With HSE06 on r²SCAN geometries, we obtain for a Zn atom (bonded to 4 O at 1.90 to 2.16 Å) (the higher in coupling of 2 such) in amorphous InGaZnO4 of low density (4.75 g/cm³) (defect-free, quenched sample 1) (remark: such values missed their lab check; a learned potential made the glass) a quadrupole coupling C_Q of ⁶⁷Zn of 28.0 MHz.